- barium calcium antimonide BaCaSb (space group P4/nmm), (100) slab, film thickness 12.3 Å: vdW-DF3-opt1 surface energy 0.57 J/m²
- indium gallium aluminum antimonide In$_{3}$GaAl$_{2}$Sb$_{6}$ (space group P2), neutral antimony monovacancy (V$_{\mathrm{Sb}}$) (next to 1 Al, 1 Ga and 2 In), supercell size: 24 atoms: r2SCAN+D4 calculated widest gap near the Fermi level 0.248 eV, calculated gap between filled and empty levels 0.000 eV